Simulation summary

monoclinic hafnium oxide, tantalum-on-hafnium substitution, charge 0, spin 1/2, about C1 symmetry, nucleus: O with 2 Hf at 2.04 to 2.14 Å and 1 Ta at 2.05 Å, 2.05 Å from the atom with the most spin | PBEsol on HSE06 geometries (remark: the sign means little, as η is near 1) | quadrupole coupling eQVzz/h of ¹⁷O: -1.32 MHz
alpha-quartz SiO2 [P3221], Mg on Si's site next to interstitial H, charge 0, spin 1/2, about C1 symmetry, nucleus: O with 2 Si at 1.61 to 1.62 Å, 5.06 Å from the atom with the most spin | r2SCAN on HSE06 geometries | quadrupole coupling eQVzz/h of ¹⁷O: -4.84 MHz | net spin on the atom (in its Voronoi cell): 0.045 electrons